Relaxed structures from a DFT study of the Zn vacancy at the Se core of the 30° Shockley partial in ZnSe (F-43m)

They can include metastable forms and reference structures, such as a clean host or a free molecule. Learned potentials proposed many of the starting structures, and made any amorphous part.

The defect in the dipole's cell (Se288Zn287, charge +1, net moment 1 μB), relaxed in r2SCAN:
575
Lattice="21.4935 -19.6491 0.9503 20.2659 19.6491 -1.1305 0 0 16.0278" pbc="T T T"
Se 11.013 9.398 -0.543
Zn 27.239 10.265 -0.522
Se 27.238 12.697 -0.484
Se 15.696 6.121 -0.381
Zn 24.953 6.976 -0.411
Se 17.995 9.39 -0.379
Se 24.94 9.416 -0.43
Zn 13.337 10.191 -0.44
Zn 20.307 10.213 -0.376
Se 13.364 12.666 -0.436
Se 20.326 12.667 -0.354
Zn 15.694 13.465 -0.364
Zn 22.641 13.504 -0.386
Zn 22.713 3.684 -0.265
Se 22.66 6.131 -0.348
Zn 18.005 6.932 -0.347
Se 22.698 15.954 -0.315
Zn 18.087 16.76 -0.27
Se 25.247 -0.423 -0.071
Zn 20.575 0.406 -0.073
Zn 27.492 0.466 -0.095
Se 18.28 -0.413 -0.043
Se 23.122 -3.684 0.095
Zn 18.427 -2.86 0.1
Zn 25.43 -2.881 0.122
Se 11.296 -0.313 0.144
Se 16.127 -3.669 0.18
Se 30.209 -3.623 0.23
Zn 30.192 -6.128 0.32
Zn 11.484 -2.694 0.263
Se 13.891 -6.915 0.369
Zn 9.267 -6.077 0.521
Se 9.234 -3.65 0.578
Zn 32.562 -2.915 0.572
Se 37.243 -3.718 0.66
Zn 4.759 -2.849 0.756
Se 39.706 -0.428 0.807
Se 4.937 -0.402 0.897
Se 32.774 -0.417 0.855
Zn 37.427 0.414 0.856
Zn 2.639 0.422 0.95
Se 37.593 2.863 1.057
Zn 5.146 3.666 1.174
Zn 33.086 3.794 1.2
Se 33.069 6.21 1.267
Zn 7.509 6.956 1.346
Zn 30.745 0.669 1.402
Se 9.831 2.768 1.396
Se 30.756 3.035 1.45
Zn 12.065 3.614 1.514
Se 12.186 6.103 1.53
Zn 28.412 7.036 1.457
Se 28.41 9.462 1.468
Zn 26.098 13.535 1.531
Se 26.132 6.162 1.587
Zn 14.496 6.91 1.607
Se 14.506 9.382 1.572
Se 21.469 9.397 1.625
Zn 16.824 10.193 1.621
Zn 23.775 10.237 1.579
Se 16.85 12.656 1.639
Se 23.789 12.683 1.608
Se 16.926 2.843 1.729
Se 23.896 2.858 1.743
Zn 19.231 3.661 1.75
Zn 26.159 3.727 1.661
Se 19.179 6.116 1.666
Zn 21.482 6.946 1.653
Zn 19.172 13.481 1.653
Se 19.228 15.938 1.724
Zn 21.555 16.781 1.696
Se 21.787 -0.424 1.925
Se 28.71 -0.406 1.934
Zn 17.057 0.395 1.937
Zn 24.066 0.415 1.913
Se 14.746 -0.414 2.017
Se 24.279 -16.772 2.097
Zn 19.654 -15.949 2.131
Se 19.631 -3.688 2.094
Se 26.642 -3.672 2.145
Zn 21.933 -2.875 2.084
Se 19.71 -13.497 2.208
Se 26.671 -13.505 2.212
Zn 22.036 -12.676 2.186
Se 22.049 -10.218 2.211
Zn 17.423 -9.398 2.249
Zn 24.372 -9.412 2.223
Se 17.389 -6.954 2.226
Se 24.36 -6.946 2.192
Zn 19.696 -6.139 2.182
Zn 26.679 -6.148 2.233
Zn 28.966 -2.895 2.19
Zn 14.938 -2.849 2.179
Zn 15.127 -12.647 2.288
Se 15.11 -10.214 2.319
Se 29.016 -10.216 2.299
Se 31.359 -6.939 2.346
Se 12.613 -3.591 2.346
Zn 31.344 -9.427 2.395
Zn 12.712 -6.05 2.367
Zn 10.456 -9.365 2.472
Se 10.427 -6.93 2.506
Zn 33.697 -6.175 2.512
Se 33.743 -3.694 2.579
Se 5.88 -3.676 2.75
Zn 36.098 -2.902 2.666
Zn 8.169 -2.717 2.658
Se 8.435 -0.328 2.716
Se 36.245 -0.434 2.845
Zn 40.889 0.418 2.811
Se 1.419 -0.41 2.928
Zn 6.167 0.41 2.94
Zn 34 0.461 2.879
Zn 36.485 3.713 3.072
Se 6.286 2.887 3.195
Se 34.158 2.887 3.181
Zn 8.661 3.722 3.236
Zn 31.909 7.023 3.285
Se 8.652 6.18 3.381
Se 29.59 6.233 3.445
Zn 29.555 3.825 3.469
Zn 10.994 6.913 3.502
Se 11.012 9.398 3.466
Zn 27.234 10.254 3.483
Se 27.229 12.686 3.525
Se 13.374 2.778 3.616
Se 15.672 6.086 3.626
Zn 24.953 6.974 3.593
Se 17.984 9.373 3.628
Se 24.935 9.413 3.576
Zn 13.336 10.19 3.565
Zn 20.298 10.204 3.63
Se 13.363 12.665 3.571
Zn 15.693 13.465 3.642
Zn 22.632 13.499 3.618
Se 27.334 2.889 3.668
Zn 15.693 3.621 3.704
Zn 22.721 3.686 3.738
Se 22.661 6.131 3.657
Zn 17.986 6.912 3.66
Se 20.318 12.66 3.652
Se 22.676 15.949 3.692
Zn 18.085 16.762 3.733
Se 20.435 2.85 3.76
Se 18.333 -0.428 3.91
Se 25.247 -0.424 3.936
Zn 20.616 0.405 3.909
Zn 27.492 0.465 3.912
Se 20.785 -16.778 4.125
Zn 23.122 -15.952 4.101
Se 16.168 -3.712 4.138
Se 23.123 -3.685 4.102
Zn 18.46 -2.874 4.089
Zn 25.431 -2.883 4.129
Zn 13.745 0.414 4.112
Se 23.182 -13.493 4.186
Zn 18.573 -12.671 4.219
Zn 25.516 -12.685 4.209
Se 18.573 -10.222 4.248
Se 25.533 -10.216 4.234
Zn 20.891 -9.406 4.216
Se 20.866 -6.951 4.189
Zn 16.223 -6.156 4.232
Zn 23.181 -6.146 4.188
Se 30.208 -3.62 4.239
Se 16.251 -13.493 4.28
Zn 13.945 -9.413 4.324
Zn 27.858 -9.409 4.297
Se 13.917 -6.978 4.306
Se 27.865 -6.929 4.254
Zn 30.19 -6.124 4.331
Se 11.623 -10.2 4.453
Zn 9.272 -6.159 4.537
Zn 11.561 -3.012 4.492
Se 9.249 -3.727 4.618
Zn 32.562 -2.913 4.58
Se 37.241 -3.718 4.666
Zn 4.726 -2.846 4.754
Se 39.71 -0.426 4.803
Zn 9.223 0.436 4.846
Se 4.841 -0.394 4.874
Se 32.775 -0.417 4.862
Zn 2.561 0.434 4.949
Zn 37.428 0.414 4.86
Se 37.591 2.863 5.065
Se 11.508 -0.576 5.205
Zn 5.107 3.694 5.172
Zn 33.086 3.79 5.205
Se 9.756 2.832 5.309
Se 33.068 6.206 5.269
Zn 30.745 0.667 5.408
Zn 7.493 6.953 5.38
Se 30.756 3.032 5.455
Se 12.154 6.048 5.53
Zn 28.408 7.018 5.463
Se 28.401 9.442 5.473
Zn 26.08 13.503 5.543
Zn 12.128 3.556 5.555
Se 26.127 6.155 5.593
Zn 14.473 6.88 5.611
Se 14.491 9.355 5.576
Se 21.464 9.394 5.632
Zn 16.811 10.177 5.626
Zn 23.77 10.226 5.587
Se 16.84 12.643 5.645
Se 23.773 12.671 5.616
Se 16.952 2.843 5.723
Se 23.896 2.855 5.75
Zn 19.252 3.673 5.749
Zn 26.159 3.721 5.667
Se 19.18 6.121 5.67
Zn 21.485 6.946 5.658
Zn 19.161 13.473 5.659
Se 19.213 15.931 5.731
Zn 21.536 16.778 5.704
Se 21.784 -0.422 5.937
Se 28.709 -0.408 5.941
Zn 17.268 0.416 5.93
Zn 24.064 0.412 5.921
Se 15.022 -0.483 5.996
Se 24.25 -16.764 6.111
Zn 19.653 -15.948 6.138
Se 19.634 -3.688 6.103
Zn 21.936 -2.873 6.091
Se 19.708 -13.497 6.216
Se 26.653 -13.491 6.228
Zn 22.035 -12.677 6.194
Se 22.046 -10.219 6.221
Zn 24.37 -9.413 6.236
Se 17.389 -6.958 6.237
Se 24.357 -6.947 6.203
Zn 19.697 -6.14 6.189
Zn 26.677 -6.148 6.248
Se 26.64 -3.672 6.156
Zn 15.067 -2.937 6.173
Zn 28.964 -2.895 6.2
Zn 15.127 -12.649 6.296
Se 15.103 -10.215 6.329
Se 29.012 -10.221 6.32
Zn 17.419 -9.404 6.257
Zn 31.341 -9.435 6.406
Se 31.357 -6.946 6.355
Zn 12.787 -6.309 6.366
Se 12.825 -3.89 6.35
Zn 10.453 -9.422 6.479
Se 10.445 -6.995 6.512
Zn 33.693 -6.18 6.52
Se 33.74 -3.698 6.586
Zn 8.129 -2.892 6.649
Zn 36.095 -2.903 6.673
Se 5.825 -3.707 6.751
Se 36.245 -0.435 6.85
Zn 40.866 0.418 6.823
Se 1.391 -0.412 6.945
Se 8.138 -0.44 6.852
Zn 5.888 0.441 6.935
Zn 34 0.461 6.887
Zn 36.483 3.714 7.081
Se 6.235 2.874 7.202
Se 34.155 2.888 7.19
Zn 8.611 3.631 7.313
Zn 31.912 7.004 7.294
Se 8.651 6.101 7.388
Zn 29.555 3.817 7.477
Se 29.589 6.225 7.453
Zn 10.99 6.877 7.518
Se 11.004 9.365 7.471
Zn 27.237 10.247 7.491
Se 27.238 12.679 7.527
Se 11.614 -0.613 7.647
Se 13.431 2.793 7.604
Se 15.677 6.099 7.629
Zn 24.954 6.97 7.601
Se 17.98 9.376 7.635
Se 24.936 9.409 7.582
Zn 13.327 10.172 7.571
Zn 20.294 10.201 7.637
Se 13.356 12.649 7.576
Zn 15.685 13.455 7.648
Zn 22.621 13.489 7.628
Se 27.333 2.886 7.676
Zn 15.743 3.644 7.703
Zn 22.724 3.687 7.745
Se 22.662 6.131 7.663
Zn 17.992 6.919 7.667
Se 20.307 12.655 7.659
Se 22.655 15.938 7.699
Zn 18.075 16.757 7.742
Se 20.438 2.852 7.767
Se 25.245 -0.424 7.946
Zn 13.86 0.398 7.937
Zn 20.638 0.41 7.942
Zn 27.491 0.462 7.921
Se 18.359 -0.425 7.97
Se 20.775 -16.778 8.138
Zn 23.109 -15.947 8.122
Se 23.119 -3.684 8.112
Zn 18.488 -2.873 8.113
Zn 25.428 -2.882 8.138
Se 23.175 -13.49 8.2
Zn 18.569 -12.67 8.228
Zn 25.509 -12.687 8.236
Se 25.53 -10.219 8.249
Zn 20.885 -9.405 8.224
Se 20.861 -6.949 8.2
Zn 23.176 -6.144 8.197
Se 16.202 -3.716 8.193
Se 30.207 -3.624 8.247
Se 16.247 -13.492 8.292
Se 18.567 -10.22 8.26
Zn 27.858 -9.422 8.321
Se 27.864 -6.939 8.268
Zn 16.237 -6.162 8.256
Zn 30.188 -6.129 8.34
Zn 11.622 -3.057 8.29
Zn 13.957 -9.442 8.365
Se 13.944 -7.014 8.382
Se 11.631 -10.222 8.463
Zn 9.291 -6.186 8.536
Se 9.302 -3.752 8.588
Zn 32.56 -2.916 8.588
Se 37.233 -3.726 8.673
Zn 4.704 -2.872 8.777
Se 39.697 -0.43 8.816
Zn 9.329 0.386 8.834
Se 4.778 -0.422 8.922
Se 32.776 -0.418 8.871
Zn 37.419 0.414 8.87
Zn 2.512 0.431 8.98
Se 37.585 2.863 9.075
Zn 5.112 3.676 9.228
Zn 33.085 3.79 9.217
Se 9.835 2.747 9.307
Se 33.066 6.205 9.286
Zn 30.746 0.665 9.419
Zn 7.518 6.887 9.413
Se 30.755 3.031 9.466
Se 12.162 6.029 9.536
Zn 28.411 7.019 9.47
Se 28.409 9.442 9.479
Zn 26.079 13.485 9.55
Zn 12.212 3.533 9.593
Se 26.13 6.154 9.6
Zn 14.477 6.878 9.624
Se 14.489 9.352 9.583
Se 21.461 9.389 9.638
Zn 16.808 10.176 9.636
Zn 23.767 10.218 9.593
Se 23.769 12.66 9.619
Se 16.946 2.846 9.731
Zn 26.16 3.721 9.676
Se 19.179 6.117 9.676
Zn 21.483 6.941 9.665
Se 16.835 12.641 9.652
Zn 19.156 13.469 9.668
Se 19.205 15.927 9.738
Zn 21.526 16.771 9.716
Se 23.897 2.856 9.759
Zn 19.248 3.666 9.757
Zn 17.152 0.404 9.939
Zn 24.071 0.414 9.937
Se 14.869 -0.437 9.991
Se 21.793 -0.422 9.963
Se 28.708 -0.408 9.951
Se 24.248 -16.77 10.126
Zn 19.645 -15.946 10.15
Se 19.639 -3.686 10.133
Zn 21.94 -2.873 10.109
Se 19.702 -13.494 10.227
Se 26.659 -13.511 10.243
Zn 22.027 -12.673 10.207
Se 22.04 -10.215 10.23
Zn 24.364 -9.411 10.246
Se 24.353 -6.945 10.211
Zn 19.698 -6.138 10.206
Se 26.638 -3.671 10.164
Zn 15.005 -2.886 10.168
Zn 28.962 -2.895 10.207
Zn 15.127 -12.655 10.316
Se 29.019 -10.271 10.328
Zn 17.42 -9.4 10.275
Se 17.391 -6.955 10.267
Zn 26.673 -6.146 10.254
Se 12.729 -3.728 10.335
Se 15.109 -10.223 10.366
Zn 31.337 -9.452 10.411
Se 31.355 -6.96 10.359
Zn 12.761 -6.163 10.37
Zn 10.466 -9.423 10.482
Se 10.461 -6.999 10.511
Zn 33.691 -6.187 10.525
Se 33.739 -3.704 10.593
Zn 8.144 -2.925 10.623
Se 5.828 -3.731 10.75
Zn 36.093 -2.907 10.682
Se 8.221 -0.528 10.785
Zn 40.85 0.418 10.838
Se 36.245 -0.438 10.862
Zn 5.993 0.374 10.926
Zn 34.001 0.46 10.897
Se 1.368 -0.42 10.971
Zn 36.482 3.715 11.094
Se 6.292 2.822 11.211
Se 34.155 2.888 11.2
Zn 31.911 7.024 11.308
Zn 8.704 3.462 11.401
Se 8.684 5.998 11.402
Zn 29.555 3.825 11.485
Se 29.59 6.233 11.463
Zn 10.99 6.868 11.525
Se 11.004 9.359 11.474
Zn 27.234 10.238 11.496
Se 27.236 12.664 11.532
Se 13.435 2.806 11.642
Se 15.686 6.105 11.637
Zn 24.952 6.965 11.608
Se 17.985 9.38 11.641
Se 24.933 9.403 11.589
Zn 13.326 10.172 11.578
Zn 20.298 10.204 11.644
Se 13.356 12.65 11.583
Zn 22.625 13.489 11.632
Se 27.333 2.889 11.686
Zn 15.732 3.644 11.715
Se 22.66 6.127 11.67
Zn 17.997 6.922 11.673
Se 20.311 12.657 11.665
Zn 15.686 13.457 11.657
Se 22.663 15.938 11.7
Se 20.431 2.851 11.776
Zn 22.718 3.682 11.753
Zn 18.08 16.757 11.755
Se 11.408 -0.487 11.908
Zn 20.598 0.406 11.943
Zn 27.492 0.465 11.931
Se 18.31 -0.416 11.965
Se 25.245 -0.421 11.961
Zn 13.631 0.343 11.992
Se 20.774 -16.779 12.145
Zn 23.109 -15.948 12.135
Se 23.12 -3.682 12.128
Zn 18.447 -2.863 12.12
Zn 25.428 -2.879 12.148
Se 23.174 -13.491 12.205
Zn 18.568 -12.667 12.241
Zn 25.509 -12.691 12.244
Zn 20.885 -9.402 12.237
Se 20.862 -6.947 12.215
Zn 23.176 -6.142 12.208
Se 16.152 -3.683 12.193
Se 16.248 -13.492 12.31
Se 18.568 -10.218 12.275
Se 25.531 -10.222 12.25
Zn 27.861 -9.425 12.311
Se 27.865 -6.943 12.266
Zn 16.212 -6.127 12.265
Zn 30.189 -6.132 12.342
Se 30.207 -3.627 12.251
Zn 13.939 -9.387 12.37
Se 13.909 -6.951 12.38
Zn 11.561 -2.827 12.361
Se 11.624 -10.199 12.485
Zn 9.297 -6.211 12.534
Se 9.306 -3.807 12.562
Zn 32.56 -2.917 12.594
Se 37.237 -3.725 12.682
Zn 4.713 -2.863 12.773
Se 39.704 -0.431 12.839
Se 4.807 -0.416 12.915
Se 32.774 -0.419 12.877
Zn 37.424 0.41 12.882
Zn 2.541 0.43 12.975
Se 37.59 2.859 13.082
Zn 5.147 3.657 13.222
Zn 33.086 3.798 13.224
Se 33.067 6.215 13.294
Zn 30.748 0.671 13.425
Zn 7.526 6.899 13.374
Se 9.927 2.765 13.465
Se 30.757 3.037 13.473
Zn 28.409 7.027 13.48
Se 28.406 9.451 13.491
Zn 26.078 13.484 13.548
Zn 12.216 3.631 13.612
Se 12.189 6.106 13.551
Se 26.129 6.157 13.61
Zn 14.504 6.913 13.631
Se 14.505 9.382 13.591
Se 21.464 9.391 13.645
Zn 16.824 10.193 13.643
Zn 23.77 10.219 13.6
Se 23.769 12.661 13.625
Se 16.944 2.857 13.744
Zn 26.155 3.722 13.684
Se 19.183 6.122 13.683
Zn 21.486 6.943 13.672
Se 16.848 12.656 13.66
Zn 19.17 13.479 13.676
Se 19.226 15.936 13.748
Zn 21.554 16.778 13.725
Se 23.891 2.856 13.768
Zn 19.242 3.67 13.766
Zn 24.05 0.413 13.943
Se 14.853 -0.415 14.007
Se 21.766 -0.418 13.967
Se 28.713 -0.406 13.957
Zn 10.442 0.32 13.975
Zn 17.126 0.414 13.953
Se 24.269 -16.77 14.123
Se 19.616 -3.678 14.136
Zn 21.921 -2.869 14.114
Zn 19.649 -15.949 14.158
Se 19.708 -13.498 14.233
Se 26.67 -13.519 14.237
Zn 22.032 -12.677 14.215
Se 22.047 -10.219 14.235
Zn 24.369 -9.412 14.249
Se 24.36 -6.947 14.215
Zn 19.686 -6.129 14.212
Se 26.643 -3.672 14.168
Zn 14.963 -2.851 14.189
Zn 28.966 -2.895 14.212
Se 8.162 -0.564 14.185
Zn 15.122 -12.628 14.322
Se 29.021 -10.259 14.315
Zn 17.412 -9.384 14.28
Se 17.376 -6.938 14.27
Zn 26.678 -6.147 14.255
Se 15.096 -10.191 14.368
Zn 31.341 -9.446 14.412
Se 31.357 -6.954 14.364
Zn 12.733 -6.117 14.387
Se 12.688 -3.689 14.359
Zn 10.455 -9.387 14.506
Zn 33.693 -6.183 14.532
Se 10.437 -6.962 14.552
Se 33.74 -3.7 14.599
Zn 8.134 -2.938 14.554
Se 5.822 -3.736 14.748
Zn 36.094 -2.906 14.689
Zn 40.887 0.415 14.85
Se 36.242 -0.437 14.87
Zn 6.082 0.432 14.919
Zn 33.999 0.462 14.901
Se 1.415 -0.415 14.986
Zn 36.483 3.714 15.094
Se 6.339 2.866 15.211
Se 34.156 2.889 15.204
Zn 31.912 7.032 15.315
Zn 8.759 3.628 15.449
Se 8.675 6.122 15.397
Zn 29.556 3.829 15.492
Se 29.592 6.238 15.47
Zn 11 6.912 15.539
Se 13.437 2.85 15.653
Se 27.335 2.891 15.691
Zn 15.73 3.66 15.726
Se 20.424 2.852 15.787
Zn 13.551 0.377 15.938
Se 20.787 -16.78 16.149
Zn 23.124 -15.954 16.132
Se 23.184 -13.494 16.209
Zn 18.571 -12.668 16.242
Zn 25.521 -12.692 16.237
Zn 20.889 -9.404 16.238
Se 20.866 -6.95 16.21
Zn 23.179 -6.144 16.209
Se 16.251 -13.492 16.303
Se 18.573 -10.22 16.269
Se 25.536 -10.222 16.252
Zn 27.863 -9.419 16.304
Se 27.868 -6.937 16.269
Zn 16.201 -6.113 16.272
Zn 13.933 -9.357 16.38
Se 11.626 -10.189 16.492
